Simulation summary

We ran DFT-r2SCAN on HfFeGe(100) surface (I4/mmm) (5.6 Å thick layer) and found that its total magnetic moment per atom is 0.47 Bohr magnetons per atom.
We ran DFT-r2SCAN on the (100) surface of Fe4Co3Pd (I4/mmm) (5.8 Å film) and found that its total magnetic moment per atom is 2.27 Bohr magnetons per atom.
We ran DFT-HSE06 on UNCl(100) surface (P4/nmm) (3.8 Å thick layer) and found that its total magnetic moment per atom is 0.67 Bohr magnetons per atom.
When MnAuAg(110) surface (I4mm) (11.8 Å thick layer) is calculated with DFT-HSE06, the total magnetic moment per atom is 1.53 Bohr magnetons per atom.
When the (10-11) surface of Co2PtNi2 (R-3m) (8.9 Å film) is calculated with DFT (LDA), the total magnetic moment per atom is 1.04 Bohr magnetons per atom.
We ran DFT-r2SCAN on TaMoCo5Pt (P1) and found that its total magnetic moment per atom is 0.49 Bohr magnetons per atom.
When Ta5Mn4Fe(110) surface (P4/mmm) (8.6 Å thick layer) is calculated with DFT-HSE06, the total magnetic moment per atom is 0.55 Bohr magnetons per atom.
We ran DFT-PBEsol on Ru4FeAl5(110) surface (P4/mmm) (4.2 Å thick layer) and found that its total magnetic moment per atom is 0.08 Bohr magnetons per atom.